Simulation summary

[rev-vdW-DF2] MoSTe₃W (Pmc2₁, #26): V/N = 23.8 Å3/atom
[DFT (PBE)] HfTiCo3GeSi3 (Pm): V/N = 13.6 Å3/atom